Simulation summary

## La2CuGa intermetallic (space group P4/mmm)
MACE-MPA-0 (machine-learned potential) results
minimum optical phonon frequency ω_min at the Γ point (imaginary modes negative): 58.77 cm^-1

## fluorite MgF2 (space group Fm-3m), -3% uniaxial strain parallel to [110]
rSCAN results
minimum optical phonon frequency ω_min at the Γ point (imaginary modes negative): 216.7 cm^-1

## 2H beta-GaSe, biaxial ε∥ = -1%, (0001) plane
PBE+D3(BJ) results
minimum optical phonon frequency ω_min at the Γ point (imaginary modes negative): 22.56 cm^-1

## ZrSnSi2O8 (space group Pm)
SevenNet-l3i5 (machine-learned potential) results
minimum optical phonon frequency ω_min at the Γ point (imaginary modes negative): -68.30 cm^-1

## Cd2SSe (space group R-3m)
vdW-DF results
minimum optical phonon frequency ω_min at the Γ point (imaginary modes negative): -56.80 cm^-1

## InGa2As3 (indium gallium arsenide) (space group I-4m2), +1.6% (001) biaxial strain, out-of-plane dimension fixed
DFT-PBEsol results
minimum optical phonon frequency ω_min at the Γ point (imaginary modes negative): 57.61 cm^-1

## ScAgOSe (space group I4_1md)
MACE-MPA-0+D3(BJ) (machine-learned potential) results
minimum optical phonon frequency ω_min at the Γ point (imaginary modes negative): -242.4 cm^-1

## InBAsSb (space group R3m)
DFT-PBE results
minimum optical phonon frequency ω_min at the Γ point (imaginary modes negative): 51.30 cm^-1

## MoS2 (molybdenum sulfide), atomically thin sheet, biaxial strain ε∥ = +4.5%
PET-MAD-S 1.6 (machine-learned potential) results
minimum optical phonon frequency ω_min at the Γ point (imaginary modes negative): 250.5 cm^-1

## CuPt-ordered GaAlAs2 (space group R3m), -0.75% uniaxial strain along [0001]
GFN1-xTB (tight binding) results
minimum optical phonon frequency ω_min at the Γ point (imaginary modes negative): 42.59 cm^-1

## Mn6IrNiN2 (manganese iridium nickel nitride) (space group P4/mmm)
MACE-MPA-0 (machine-learned potential) results
minimum optical phonon frequency ω_min at the Γ point (imaginary modes negative): 95.22 cm^-1

## Ca6PSbCl6 (space group P4/mmm)
DFT-PBEsol results
minimum optical phonon frequency ω_min at the Γ point (imaginary modes negative): 51.62 cm^-1

## 1T-HfSe2 (space group P-3m1), under +2.4% shear between [11-20] and [0001]
rev-vdW-DF2 results
minimum optical phonon frequency ω_min at the Γ point (imaginary modes negative): 99.69 cm^-1

## TaNbN2 (space group P-6)
PET-OMat-S (machine-learned potential) results
minimum optical phonon frequency ω_min at the Γ point (imaginary modes negative): 151.3 cm^-1

## NaTiO3 (sodium titanium oxide) (space group P4mm)
PW91 results
minimum optical phonon frequency ω_min at the Γ point (imaginary modes negative): 75.79 cm^-1

## MoPdGe (space group P4/nmm)
DFT-PBE results
minimum optical phonon frequency ω_min at the Γ point (imaginary modes negative): 75.50 cm^-1